First-principles data

## trivalent Si center back-bonded to two Si atoms and one O atom near the Si(001)/SiO₂ interface, 1.2 Å into the Si from interface 1, total charge 0, reaction: Si-H → bare Si + H on a nearby anion
RPBE + transition-state theory with a kT/h prefactor results
remark: one path at one site in one model; the same calculation in HSE06 missed its lab check
log10 of the zero-point-corrected forward rate per second (at 125 °C): -19.0
log10 of the zero-point-corrected forward rate per second (at 400 °C): -5.7

## hydroxylated bixbyite In₂O₃(111) substrate with 3.4 × 10¹⁴ bridging OH groups/cm², Cl atom (bonded to 2 In of the surface) of reacted SiMe3Cl (split into C3H9Si (on O) and Cl (on In)), adsorption density 0.56 nm⁻²
HSE06 ΔSCF on r²SCAN+rVV10 geometries results
remark: its lab check passed, but had no case like this; other products may be lower
core-level Cl 2p3/2 binding energy (from the vacuum level of the adsorbate-free surface, calibrated to one measured line): 202.32 eV